Simulation summary

monoclinic ZrO2 (P21/c), Ga on Zr's site next to Hf on Zr's site, charge 0, spin 1/2, about C1 symmetry, nucleus: Zr with 7 O at 2.05 to 2.29 Å, 2.29 Å from the atom with the most spin; PBEsol on HSE06 geometries (remark: a lower, rearranged state exists; the isotropic part is numerically unsure by about 3 MHz; the isotropic part lacks core polarization); isotropic ⁹¹Zr hyperfine coupling a: 7.29 MHz